Calculated properties

Within r²SCAN+rVV10 on rescaled r²SCAN geometries, one helium atom captured by a single vacancy in wolfram (W) [Pm3̄n] (energetically preferred site on the W sublattice) (remark: not checked against measurements) is found to have a log10 of the vacancy-to-host-atom ratio at which half of the helium is trapped at 100 °C of -53.2, a log10 of the vacancy-to-host-atom ratio at which half of the helium is trapped at 400 °C of -29.0 and a log10 of the vacancy-to-host-atom ratio at which half of the helium is trapped at 800 °C of -17.8.